crystal & case & functional & remark & result \\
\hline
gaseous IrClBr⁺ & quintet, cation of: bromochloroiridium & ωB97X-D3(BJ) & a ground state's spin is unsure & distance between Ir and Cl 2.164 Å; distance between Ir and Br 2.286 Å; bromine–iridium–chlorine angle 170 degrees \\
gaseous IrCl2Br⁻ & doublet, anion of: bromodichloroiridium & ωB97X-D3(BJ) & a ground state's spin is unsure & centre-to-ligand Ir–Cl distance 2.273 Å; distance between Ir and Br 2.372 Å; smallest angle between Ir–Br and Ir–Cl bonds at the same Ir atom 95 degrees; largest Br–Ir–Cl bond angle 96 degrees; ∠Cl–Ir–Cl 169 degrees \\
the product complex of the gas-phase silylation IrCl3 + Si2H6 → Ir(SiH3)Cl2 + SiH3Cl & triplet & ωB97X-D3(BJ) & - & Ir–Cl distance (bond broken in the reaction) 2.82 Å; Mayer bond order (MBO) of the Ir–Cl bond cleaved during the reaction 0.13; Si···Si separation for the bond broken by the reaction 4.53 Å; Mayer bond order of the silicon–silicon bond that breaks during the reaction 0.00; separation of the iridium and silicon atoms between which the reaction forms a bond 2.34 Å; Mayer bond order for the iridium–silicon bond established in the course of the reaction 1.01 \\
gaseous IrCl(CO)3 & name: tricarbonylchloroiridium & ωB97X-D3(BJ) & - & distance between Ir and Cl 2.324 Å; shortest distance from the central iridium atom to a ligand carbon atom 1.864 Å; longest centre–ligand distance r$_{max}$(Ir–C) 1.948 Å; smallest ∠(C–Ir–C) 92 degrees; maximum bond angle θ(C-Ir-C) 176 degrees; smallest angle between Ir–C and Ir–Cl bonds at the same Ir atom 88 degrees \\
bimolecular gas-phase exchange IrF$_6$ + SiCl$_4$ → IrClF$_5$ + SiCl$_3$F & - & ωB97X-D3(BJ) & - & length of the new iridium–chlorine bond in the first reaction product 2.19 Å; Mayer bond order between the newly bonded Ir and Cl atoms in the first product 1.17; Hirshfeld partial charge on the Ir atom of the first product 0.78 e; length of the newly formed Si–F bond in the second product 1.58 Å; Mayer's bond order for the new silicon-fluorine bond in the second-listed product 1.18; net charge on Si in the second product from Hirshfeld population analysis 0.42 e \\
protolytic elimination of HCl from IrCl(CO)$_3$ + CH$_3$OH to form Ir(CH$_3$O)(CO)$_3$ in the gas phase & - & ωB97X-D3(BJ) & - & Ir–Cl interatomic distance for the bond that reacts in the first reactant 2.33 Å; first-reactant Mayer bond order for the Ir–Cl bond that undergoes reaction 0.75; q$_{Hirshfeld}$(Ir) in the first reactant 0.00 e; r(H-O) for the reacting bond of reactant 2 0.96 Å; Mayer's bond order for the reacting hydrogen-oxygen bond in the second-listed reactant 0.98 \\
intermediate in the gas-phase ligand metathesis IrCl(CO)$_3$ + AlH(CH$_3$)$_2$ → IrH(CO)$_3$ + Al(CH$_3$)$_2$Cl & singlet state, off-pathway, with both old and new bonds present & ωB97X-D3(BJ) & - & Ir–Cl distance (bond broken in the reaction) 2.63 Å; Mayer bond order (MBO) of the Ir–Cl bond cleaved during the reaction 0.20; Al–H distance (bond broken in the reaction) 1.90 Å; Mayer bond order (MBO) of the Al–H bond cleaved during the reaction 0.26; separation of the iridium and hydrogen atoms between which the reaction forms a bond 1.67 Å; Mayer bond order for the iridium–hydrogen bond established in the course of the reaction 0.57 \\
intermediate species in the vapor-phase reaction between IrCl(CO)$_3$ and Si$_2$H$_6$ that yields Ir(SiH$_3$)(CO)$_3$ and SiH$_3$Cl & singlet, whose only reacting bonds are the old Ir-Cl and the new Ir-Si, off the path & ωB97X-D3(BJ) & - & Ir–Cl distance (bond broken in the reaction) 2.43 Å; Mayer bond order (MBO) of the Ir–Cl bond cleaved during the reaction 0.65; Si···Si separation for the bond broken by the reaction 3.32 Å; Mayer bond order of the silicon–silicon bond that breaks during the reaction 0.07; separation of the iridium and silicon atoms between which the reaction forms a bond 2.39 Å; Mayer bond order for the iridium–silicon bond established in the course of the reaction 0.76 \\
gas-phase ligand exchange Ir(acac)(CO)2 + AlCl3 → IrCl(CO)2 + Al(acac)Cl2 & acac: acetylacetonate & ωB97X-D3(BJ) & - & length of the new iridium–chlorine bond in the first reaction product 2.23 Å; Mayer bond order between the newly bonded Ir and Cl atoms in the first product 0.98; Hirshfeld partial charge on the Ir atom of the first product 0.11 e; length of the newly formed Al–O bond in the second product 1.80 Å; Mayer's bond order for the new aluminum-oxygen bond in the second-listed product 1.56; net charge on Al in the second product from Hirshfeld population analysis 0.47 e \\
gaseous IrCl4 & - & PBE0-D3(BJ) & a ground state's spin is unsure & d(Ir-Cl), centre to ligand 2.214 Å; q$_{IAO}$ of the central Ir 1.04 e; QTAIM charge on the central Ir 1.25 e \\
gas-phase IrCl(CO)$_3$ + Zn(C$_2$H$_5$)$_2$ ligand-exchange product complex before dissociation into Ir(C$_2$H$_5$)(CO)$_3$ and Zn(C$_2$H$_5$)Cl & spin multiplicity 1 & ωB97X-D3(BJ) & - & Ir–Cl distance (bond broken in the reaction) 3.63 Å; Mayer bond order (MBO) of the Ir–Cl bond cleaved during the reaction 0.00; Zn–C distance (bond broken in the reaction) 3.38 Å; Mayer bond order (MBO) of the Zn–C bond cleaved during the reaction 0.03; separation of the iridium and carbon atoms between which the reaction forms a bond 2.15 Å; Mayer bond order for the iridium–carbon bond established in the course of the reaction 0.79 \\
gaseous IrCl2 & - & PBE0-D3(BJ) & spin-orbit coupling is treated only roughly & d(Ir-Cl), centre to ligand 2.175 Å; q$_{IAO}$ of the central Ir 0.68 e; QTAIM charge on the central Ir 0.78 e \\
gaseous IrCl(PF3)⁺ & doublet, cation of: chloro(trifluorophosphine)iridium & ωB97X-D3(BJ) & - & distance between Ir and Cl 2.136 Å; distance between Ir and P 2.131 Å; chlorine–iridium–phosphorus angle 93 degrees \\